{"compound": "molybdenum gallium germanide Mo6GaGe", "space_group": "Pm-3", "method": "r2SCAN meta-GGA", "CIE 1976 lightness": 81, "colour parameter a*": -1, "CIE b*": 0.00, "CIE 1976 a,b chroma": 1}
{"compound": "Ca4Ag3Au", "space_group": "P4/mmm", "method": "r2SCAN meta-GGA", "CIE 1976 lightness": 83, "colour parameter a*": 3, "CIE b*": 11, "CIE 1976 a,b chroma": 11}
{"compound": "BaMg2In3", "space_group": "P63/mmc", "method": "r2SCAN meta-GGA", "CIE 1976 lightness": 86, "colour parameter a*": 0.00, "CIE b*": 3, "CIE 1976 a,b chroma": 3}
{"compound": "intermetallic MgZr5Ir6", "space_group": "Immm", "method": "r2SCAN meta-GGA", "CIE 1976 lightness": 77, "colour parameter a*": 2, "CIE b*": 6, "CIE 1976 a,b chroma": 6}
{"compound": "intermetallic Ag7Zn5", "space_group": "C2/m", "method": "r2SCAN meta-GGA", "CIE 1976 lightness": 89, "colour parameter a*": 3, "CIE b*": 3, "CIE 1976 a,b chroma": 4}
{"compound": "Y2PdZn", "space_group": "P21/m", "method": "r2SCAN meta-GGA", "CIE 1976 lightness": 79, "colour parameter a*": 1, "CIE b*": 11, "CIE 1976 a,b chroma": 11}
{"compound": "intermetallic SrIn6Ga2", "space_group": "P4/mmm", "method": "r2SCAN meta-GGA", "CIE 1976 lightness": 91, "colour parameter a*": 0.00, "CIE b*": 2, "CIE 1976 a,b chroma": 2}
{"compound": "intermetallic CuAg2Au", "space_group": "I4/mmm", "method": "r2SCAN meta-GGA", "CIE 1976 lightness": 90, "colour parameter a*": 4, "CIE b*": 18, "CIE 1976 a,b chroma": 18}
{"compound": "intermetallic SrRhIrSn2", "space_group": "P4/nmm", "method": "r2SCAN meta-GGA", "CIE 1976 lightness": 79, "colour parameter a*": 1, "CIE b*": 6, "CIE 1976 a,b chroma": 6}
{"compound": "palladium indium antimonide Pd8InSb2", "space_group": "C2/m", "method": "r2SCAN meta-GGA", "CIE 1976 lightness": 81, "colour parameter a*": 0.00, "CIE b*": 4, "CIE 1976 a,b chroma": 4}
{"compound": "Mg2Au6Al", "space_group": "P42/mnm", "method": "r2SCAN meta-GGA", "CIE 1976 lightness": 91, "colour parameter a*": 0.00, "CIE b*": 5, "CIE 1976 a,b chroma": 5}
{"compound": "NbPdCu2", "space_group": "Pmmn", "method": "r2SCAN meta-GGA", "CIE 1976 lightness": 79, "colour parameter a*": 1, "CIE b*": 2, "CIE 1976 a,b chroma": 3}
{"compound": "HfNb2Te2", "space_group": "I4/mmm", "method": "r2SCAN+rVV10", "CIE 1976 lightness": 73, "colour parameter a*": -4, "CIE b*": -2, "CIE 1976 a,b chroma": 4}
{"compound": "niobium tin antimonide Nb6SnSb", "space_group": "Pm-3", "method": "r2SCAN meta-GGA", "CIE 1976 lightness": 79, "colour parameter a*": 0.00, "CIE b*": 1, "CIE 1976 a,b chroma": 1}
{"compound": "intermetallic Sc3RhGa12", "space_group": "P4/mmm", "method": "r2SCAN meta-GGA", "CIE 1976 lightness": 85, "colour parameter a*": -1, "CIE b*": 2, "CIE 1976 a,b chroma": 2}
{"compound": "MgPd6Ag5", "space_group": "Cmmm", "method": "r2SCAN meta-GGA", "CIE 1976 lightness": 79, "colour parameter a*": 0.00, "CIE b*": 5, "CIE 1976 a,b chroma": 5}